## a-B₂Sr₂O₅ gate dielectric on GaN
r²SCAN with hybrid band edges results
remark: a learned potential made the glass
hole barrier: 1.179 eV

## HfSb gate on a-HfO₂
r²SCAN with HSE06 band edges results
remark: a learned potential made the glass; doubtful
hole barrier: 4.16 eV

## Sb gate on a-SiO₂
r²SCAN with HSE06 band edges results
remark: a learned potential made the glass; doubtful
hole barrier: 5.141 eV

## a-B₀.₅Sc₀.₅O₁.₂₉N₀.₁₄ gate dielectric on 4H-SiC
r²SCAN with hybrid band edges results
remark: a learned potential made the glass
hole barrier: 1.996 eV